First-principles data

Compound & Case & Theory & Normal component of the SiH3 kinetic energy after 10.43 fs [eV] & Normal component of the SiH3 kinetic energy after 23.01 fs [eV] & Normal component of the SiH3 kinetic energy after 38.41 fs [eV] & Normal component of the SiH3 kinetic energy after 62.61 fs [eV] & Normal component of the SiH3 kinetic energy after 97.7 fs [eV] & Normal component of the SiH3 kinetic energy after 147.89 fs [eV] \\
\hline
Si(100)-(2×1):H surface (initially one H per dimer atom) with HCl added at a coverage of 5.1 nm⁻² & recoil ejection of SiH3 from the surface, recoil: 4.047 eV to whole SiH3, direction: outward normal, surface attachment: 1 Si-Si bond, depth of group's Si below highest atom: 2.39 Å, cell: 1.18 nm², temperature: 0 K, one trajectory & r²SCAN molecular dynamics & 3.33 & 2.17 & 1.20 & 0.48 & 0.19 & 0.15 \\